Calculations on orthorhombic Rh6NiPt (Cmmm, No. 65) with r²SCAN yield a mass per unit volume of 13.26 g cm⁻³, an average nearest-neighbor distance ⟨dNN⟩ of 2.651 angstrom, a unit-cell edge length a of 5.363 angstrom, a b-axis lattice constant of 7.580 angstrom, a lattice parameter c of 5.367 angstrom and an average distance from Ni to its 12 nearest neighbors of 2.672 angstrom.
Calculations on tetragonal Ca5PdAg4 (P4/mmm, No. 123) with PET-OMat-S (machine-learned potential) yield a formation energy from the elements of -0.40 eV per atom.
With GGA-PBEsol, we obtain for the tetragonal PuOCl (100) surface (P4/nmm, No. 129) (5.9 Å slab) (remark: doubtful) a density of states N(E) averaged over approximately EF ± 0.2 eV of 1.937 states/eV per atom and a spin polarization near EF of 100 %.
Calculations on the (100) surface of CsNaZnS2 (C2/c) (10.0 Å film) with HSE06 yield a calculated minimum direct energy gap of 2.547 eV.
With HSE06, we obtain for the tetragonal CsKPdH4 (100) surface (I-4m2, No. 119) (6.1 Å slab) a surface energy σ of 0.13 J/m^2.
Calculations on the (0001) surface of Fe6Ga (R-3m) (11.4 Å film) with GGA-PBEsol yield a total magnetic moment per atom of 1.99 μB/atom.
With r²SCAN+SOC, we obtain for a neutral vacant Au site (Va_Au) (site 2 of 2) in hexagonal PdAu6Sn (P-6m2, No. 187) (24-atom host supercell, chemical potentials taken from the elemental phases) (remark: doubtful: it includes the strain energy of another functional's geometry) an E_form of 0.40 eV.
With WC, we obtain for the monoclinic Hg5S3Se2 (100) surface (C2, No. 5) (4.7 Å slab) (remark: doubtful: it includes the strain energy of another functional's geometry) a surface energy σ of 0.38 J/m^2.